{"compound": "In-Ga-Zn oxide (amorphous, 5:1:3 metal atomic ratio)", "system": "In atom (bonded to 5 O at 2.09 to 2.21 Å), defect-free, melt-quenched sample 5", "method": "LAK on r²SCAN geometries", "remark": "such values missed their lab check, which had only other elements; a learned potential made the glass", "indium-115 quadrupolar coupling C_Q [MHz]": 229}
{"compound": "In-Ga-Zn oxide (amorphous, 1:4:1 metal atomic ratio)", "system": "Ga atom (bonded to 4 O at 1.84 to 1.88 Å), defect-free, melt-quenched sample 6", "method": "LAK on r²SCAN geometries", "remark": "such values missed their lab check; a learned potential made the glass", "nuclear quadrupole coupling constant C_Q of ⁷¹Ga [MHz]": -8.9}
{"compound": "GaN (P63mc) with Bi on 6.25% of the N sites (2.7×10²¹ cm⁻³)", "system": "periodic array of neutral dopants, at the undoped r2SCAN lattice, no spin-orbit coupling", "method": "r2SCAN", "remark": "not checked against measurements; the doped cell is a semimetal", "shift of the lowest VBM sublevel (doped − undoped) [eV]": -0.687, "spectral weight in the lowest-energy level arising from valence band edge splitting [%]": 8, "shift of the second-lowest VBM sublevel (doped − undoped) [eV]": -0.200, "weight of the second-lowest split VBM level in the spectral function [%]": 64, "energy shift with doping of the third-lowest level split from the valence band edge [eV]": 2.495, "spectral weight of the third-lowest level of the split top of the valence band [%]": 15}
{"compound": "hydroxylated monoclinic ZrO2(-111) surface (4.5 bridging OH/nm²)", "system": "C atom (bonded to 2 H, C and Al, and to Zr of the surface) of intact adsorbed AlEt3, θ = 0.75 nm⁻²", "method": "r²SCAN on r²SCAN+rVV10 geometries", "remark": "a bond of the surface opens", "Bader effective charge of carbon in the ground state [e]": -0.51, "Bader atomic charge q(C) in the core-hole final state, hole charge counted [e]": -1.25, "ΔN_Bader of the adsorbate (core-hole state minus ground state, overestimates charge transfer)": 0.15}
{"compound": "gas-phase dissociative ionization e⁻ + Zr(OMe)4(NCMe) → Zr(OMe)4⁺ + MeCN + 2 e⁻", "system": "NCMe: acetonitrile", "method": "ωB97M-V//ωB97X-D3(BJ)", "remark": "not checked against measurements", "reaction threshold energy from thermochemistry at 0 K [eV]": 9.28}
{"compound": "amorphous HfO2", "system": "reaction Hf-O + H2S → Hf-SH + H-O of one molecule with one Hf-O bond, at one 2.12 Å bond picked for a low transition state, with the attacked Hf bonded to 7 O, and the leaving O to 3 Hf at angles of 103° and 141° to the bond", "method": "r²SCAN+rVV10", "remark": "barely checked against measurements; a learned potential made the glass; other bonds change too; probably about 0.2 eV too low, to judge by coupled cluster on molecules; the search is unsure in glasses with a metal; the attacked bond doesn't fully break; a higher saddle may lie on the way", "relative TS energy ΔETS (w.r.t. the gas-phase reactant and guest-free glass) [eV]": 1.21, "activation energy relative to the molecule's lowest-energy state next to the bond [eV]": 0.88}
{"compound": "adsorbate-free Ru(0001)", "system": "band of the antisymmetric Ru-O stretch of O bonded to C and three Ru (mixed with the skeletal bend at Ru bonded to O and 9 Ru; 2 modes per cell) at the reacting site before the step OMe* → O* + CH3* (earlier: OMe is adsorbed alone), slab model with a cell area of 1.0 nm²", "method": "rev-vdW-DF2", "remark": "such values missed their lab check in r2SCAN+rVV10", "harmonic vibrational frequency (intensity-weighted average) [1/cm]": 325}
{"compound": "wurtzite GaN", "space_group": "P63mc", "system": "S on N's site next to a vacancy of N, charge 0, Cs symmetry", "method": "r2SCAN", "remark": "the structure may be metastable in r2SCAN", "average distance between the defect S atom and 3 neighboring Ga atoms [Å]": 2.276, "net integrated spin magnetization [Bohr magnetons]": 0}
{"compound": "Ce-doped polar orthorhombic HfO2 (Pca2₁) with Ce on 6.25% of cation sites", "system": "(001)-oriented film at +3% epitaxial strain, biaxial, one Hf30Ce2O64 special quasirandom structure, uniform switching through the Pbcm phase, oxygen ions passing through the cation planes", "method": "PBEsol", "remark": "not checked against measurements", "polarization switching barrier [meV per formula unit]": 172.4, "energy of the switched state referenced to the as-built state, dopants staying on the same sites [meV per formula unit]": -0.1, "half the switched polarization along c [μC cm⁻²]": 74.4}
{"compound": "reaction Ru(cyclo[CH2CHCHCHCHCH])(CO)3* → Ru(CO)3* + cyclo[CH2CHCHCHCHCH]* on Ru/Si-terminated CsCl-type RuSi(110)", "method": "harmonic transition-state theory on RPBE//rev-vdW-DF2", "remark": "an adsorbate's ring lies on the surface, and has nearly left its metal; only an estimate, as no saddle converged", "200 °C forward rate constant, log10(k/s⁻¹)": 11.1, "300 °C forward rate constant, log10(k/s⁻¹)": 11.5, "400 °C forward rate constant, log10(k/s⁻¹)": 11.8}
{"compound": "interstitial O near the interface of amorphous Al2O3 on amorphous InGaZn4O7", "system": "4.3 Å into the amorphous InGaZn4O7 from interface 1, bonded to 1 Ga + 1 In + 2 Zn at charge 0, bonded to 2 Al + 1 In + 1 Zn at charge -2", "method": "HSE06", "remark": "one site in one model; a metastable level; the glass itself may hold the carrier; the defect moves or rebonds away from this site; its depth differs with its charge; this method missed its lab check; includes rebonding", "configuration coordinate displacement ΔQ for the 0/-1 transition [amu^½ Å]": 22.6}
{"compound": "sinoite (Si2N2O)", "system": "oxygen-on-nitrogen antisite defect complexed with a carbon atom occupying a nitrogen lattice site, charge +1, spin 1/2, about C1 symmetry, nucleus: Si with 1 O at 1.61 Å, 2 N at 1.72 to 1.73 Å and 1 C at 1.81 Å, 1.81 Å from the atom with the most spin", "method": "HSE06", "remark": "the isotropic part lacks core polarization", "isotropic hyperfine interaction with the ²⁹Si nucleus [MHz]": 32.4, "axial spin-dipolar term b of the ²⁹Si A-tensor (A∥ = a_iso + 2b) [MHz]": -1.07}
{"compound": "reaction Ir(C2H4)2(Cp)* → Ir(C2H4)2* + (Cp)* on Ir(211) precovered with 5.5 H per nm²", "system": "periodic surface cell of 1.82 square nanometres", "method": "optB88-vdW//rev-vdW-DF2", "remark": "the same calculation in rev-vdW-DF2 missed its lab check on clean surfaces' barriers; an adsorbate's ring lies on the surface, and has nearly left its metal; the barrier may be far too high, as the path may not begin at the reactant's lowest pose", "activation energy from the adsorbed reactant [eV]": 1.31}
{"compound": "amorphous Ga-Zn oxide (Ga:Zn = 5:1)", "system": "Ga atom (bonded to 4 O at 1.83 to 1.85 Å) (the higher in coupling of 2 such), defect-free, quenched sample 6", "method": "r²SCAN with semicore states", "remark": "such values missed their lab check; a learned potential made the glass; the sign means little, as η is near 1", "nuclear quadrupole coupling constant C_Q of ⁷¹Ga [MHz]": -16.2}
{"compound": "CH3C(C)C(C)CH2* → CH2C(C)C(C)CH2* + H* on Al/Ru-terminated RuAl(110)", "method": "rev-vdW-DF2", "remark": "this method missed its lab check", "activation energy from the adsorbed reactant [eV]": 0.67}
{"compound": "fluorinated α-Al2O3(0001), with 10.2 F per nm²", "system": "reaction Al(CF3COO)* + F* + CF3COOH(g) → Al(CF3COO)2* + HF(g) at a top Al atom (originally bonded to 3 F and 3 O), in a rebuilt form of the surface, 1.37 nm² cell", "method": "rev-vdW-DF2//r²SCAN+rVV10", "remark": "not checked against measurements; the surface has many rebuilt forms, and lower ones may exist", "ligand-uptake reaction energy [eV]": -0.20}
{"compound": "the reaction RhH(PF3)4* → Rh(PF3)4* + H* on Rh(111) precovered with 7.6 O per nm²", "system": "1.57 nm² cell", "method": "rev-vdW-DF2", "remark": "this method missed its lab check on clean surfaces' barriers; the layer has a lower arrangement that the search missed; the search may have missed a lower arrangement of the layer", "TS energy vs. gas-phase reactant [eV]": 0.28}
{"compound": "h-BN", "space_group": "P6_3/mmc", "system": "beryllium atom occupying a boron lattice site complexed with an aluminum atom occupying a boron lattice site, at the measured lattice, charge +1, spin 1, about C1 symmetry, nucleus: Be with 3 N at 1.55 to 1.58 Å, part of the defect, 1.58 Å from the atom with the most spin", "method": "DD-PBE0 on HSE06 geometries", "⁹Be Fermi contact parameter [MHz]": 4.60, "⁹Be dipolar HFC constant A_dip (A∥ = A_iso + 2A_dip) [MHz]": -0.78, "beryllium-9 nuclear quadrupole coupling constant (NQCC) [MHz]": 2.20, "Voronoi spin population of the atom [electrons]": 0.001}
{"compound": "amorphous ternary oxide containing indium and zinc in a mole ratio of 1 to 3", "system": "54 Zn atoms, defect-free, melt-quenched sample 5", "method": "r²SCAN with semicore states", "remark": "such values missed their lab check; a learned potential made the glass", "average absolute nuclear quadrupole coupling constant C_Q of ⁶⁷Zn across all sites [MHz]": 21.3, "mean absolute ⁶⁷Zn quadrupolar coupling constant C_Q over the 49 sites coordinated by 4 O atoms [MHz]": 22.1, "mean absolute ⁶⁷Zn quadrupolar coupling constant C_Q over the 4 sites coordinated by 5 O atoms [MHz]": 14.2}
{"compound": "In-Ga-Zn oxide (amorphous, 3:1:2 metal atomic ratio)", "system": "Ga atom (bonded to 4 O; 3.09 Å from the defect) at interstitial H (charge +1; as a hydroxyl; nearest metals Zn at 2.4 Å, Zn at 2.5 Å, Zn at 2.7 Å, Zn at 2.8 Å and Ga at 3.1 Å)", "method": "r2SCAN", "remark": "such values missed their lab check; a learned potential made the glass", "nuclear quadrupole coupling constant C_Q of ⁷¹Ga [MHz]": 17.4, "η (EFG)": 0.48}
{"compound": "gaseous VO(OiPr)3", "system": "name: triisopropoxooxovanadium", "method": "binary-encounter-Bethe (BEB) theory on G0W0 levels//ωB97X-D3(BJ)", "remark": "not checked against measurements", "total ionization cross section at an incident electron energy of 10 eV [Å²]": 0.0199, "total ionization cross section at an incident electron energy of 12 eV [Å²]": 0.707, "total ionization cross section at an incident electron energy of 15 eV [Å²]": 3.82, "total ionization cross section at an incident electron energy of 20 eV [Å²]": 11.7, "total ionization cross section at an incident electron energy of 30 eV [Å²]": 23.5, "total ionization cross section at an incident electron energy of 50 eV [Å²]": 33.7}
{"compound": "unpassivated clean InAs(110) surface", "system": "reaction Te (adatom) + As (top layer) → Te (top layer) + As (adatom) (incorporation of an adatom), 1.57 nm² simulation cell", "method": "RPBE//r²SCAN+rVV10", "remark": "not checked against measurements", "ΔE_inc (negative if favourable) [eV]": 0.10}
{"compound": "the reaction SiClN(C(CH3)(NCH3))(CH3)* → SiN(C(CH3)(NCH3))(CH3)* + Cl* on Ni/Si-terminated NiSi(010) (axes b < a < c)", "method": "optB88-vdW//rev-vdW-DF2", "remark": "the same calculation in rev-vdW-DF2 missed its lab check", "activation energy from the adsorbed reactant [eV]": 0.41}
{"compound": "A-type La2O3", "system": "yttrium atom occupying a lanthanum lattice site, charge -1, spin 1/2, about Cs symmetry, nucleus: O with 1 Y at 2.28 Å and 3 La at 2.30 to 2.35 Å, 4.57 Å from the atom with the most spin", "method": "PBEsol on HSE06 geometries", "remark": "the defect's images may have set the spin's place", "isotropic ¹⁷O hyperfine constant A_iso [MHz]": -0.22, "anisotropic ¹⁷O hyperfine coupling constant b (A∥ = a + 2b) [MHz]": -2.67, "e²qQ/h for ¹⁷O [MHz]": 0.76, "Voronoi spin population of the atom [electrons]": 0.052}
{"compound": "oxygen interstitial near the heterointerface of an amorphous Al2O3 film on amorphous SiO2", "system": "0.1 Å from interface 2 in a-SiO2, coordinated by 1 Al and 1 O in the +1 charge state and by 3 Al in the -2 charge state", "method": "HSE06", "remark": "one site in one model; this method missed its lab check", "isotropic HFCC (17O) of the atom with the largest spin population, charge state -1 [MHz]": -41.2}
{"compound": "clean β-Ga2O3(010) surface", "system": "surface Ga atom (bonded to 3 O, and to Cl of the adsorbate; level with the adsorbate-free surface's top heavy atom; one of 3 alike) beside reacted SiH2Cl2 (split into SiH2 (on O) and 2 × Cl (on Ga)), θ = 0.73 nm⁻²", "method": "HSE06 ΔSCF on r²SCAN+rVV10 geometries", "remark": "its lab check passed, but had no case like this; the surface is metastable, as it has a lower form; other products may be lower", "XPS chemical shift of Ga 2p3/2 from the substrate component [eV]": 0.67}
{"compound": "oxygen interstitial near the heterointerface of an amorphous Al2O3 film on amorphous InGa3Zn2O8", "system": "0.2 Å from interface 1 in a-InGa3Zn2O8, bonded to 1 O for q = +2 and to 2 Ga + 2 Zn for q = -2", "method": "HSE06", "remark": "one site in one model; this method missed its lab check", "isotropic HFCC (17O) of the atom with the largest spin population, charge state +1 [MHz]": -45.8}
{"compound": "Co at the coincidence interface of Mo(110) with Ru(0001)", "system": "one solute atom per 1.05 nm², matched at 15:16 surface cells, rotated by 24.7°, Ru strained by 3% and 0.9%", "method": "r2SCAN", "remark": "not checked against measurements; an idealized interface, with no sites tried inside the Ru", "solute segregation energy from a bulk Mo substitutional site to the Ru fracture surface (negative = favourable) [eV]": 0.16}
{"compound": "2H-WSe2", "space_group": "P63/mmc", "system": "Nb on W's site next to O on Se's site, 2H polytype, at the measured lattice, charge -1, Cs symmetry, local vibrational mode: the 4th highest of 5, mostly of atoms other than the defect's O", "method": "r2SCAN", "remark": "may lie within the host's longitudinal optical band", "fractional contribution to the mode kinetic energy from a Nb neighbour 2.11 Å away from the O of the defect": 0.41, "modal KE fraction (nearby Se, maximum of 3 values)": 0.11, "fraction of the mode's kinetic energy on a nearby Se atom (2nd largest contribution among 3 such atoms)": 0.04, "mode kinetic energy fraction on the 3rd-largest contributor of 3 nearby Se atoms": 0.04}
{"compound": "Ge", "system": "substitutional copper dopant, at the measured lattice, charge 0, spin 1/2, about Cs symmetry, nucleus: Ge with 1 Cu at 2.36 Å and 3 Ge at 2.43 to 2.48 Å, 2.36 Å from the atom with the most spin, mean of 2 alike", "method": "HSE06", "remark": "probably depends on the cell's size; sensitive to the k-mesh; rough, as it's sensitive to the k-mesh; the isotropic part lacks core polarization", "principal HFCC A(⁷³Ge), smallest in magnitude [MHz]": -35.1, "intermediate-magnitude principal value of the ⁷³Ge hyperfine tensor [MHz]": -35.6, "principal component of A(⁷³Ge) with the largest absolute value [MHz]": -59.2}
{"compound": "the gas-phase ion-pair formation e⁻ + MoF5(hmds) → MoF4(hmds)⁺ + F⁻ + e⁻", "system": "hmds: bis(trimethylsilyl)amido", "method": "ωB97M-V//ωB97X-D3(BJ)", "remark": "not checked against measurements", "reaction threshold energy from thermochemistry at 0 K [eV]": 7.52}
{"compound": "aqueous conversion of [Fe(C2H4NO2)3] (distorted octahedral, sextet, ligand bound by 3 amine N and 3 carboxyl O) to [Fe(C2H4NO2)3] (octahedral, doublet, ligand bound by 3 amine N and 3 carboxyl O)", "system": "ligand, in any protonation state: glycinate", "method": "PBE0-D3(BJ)/SMD//B3LYP-D4 with no outer waters", "remark": "not checked against measurements", "standard free energy change ΔG° at 25 °C [kJ/mol]": 51.6}